amorphous InGaZnO4 quenched at 270 K/ps, Ga atom (bonded to 4 O; 3.91 Å from the defect) at an O vacancy (charge 0; the missing O was bonded to 2 In and 1 Ga; nearest metals In at 1.0 Å, In at 2.2 Å, Ga at 2.9 Å, Ga at 3.4 Å and Zn at 3.7 Å) | r2SCAN (remark: not checked against measurements; a learned potential made the glass; the structure isn't a minimum in HSE06; with the core hole its sign may differ) | initial-state gallium 1s core-electron binding energy minus its mean value in the film without defects: 0.35 eV | initial-state gallium 1s core-electron binding energy minus that of the same atom without the defect: 0.10 eV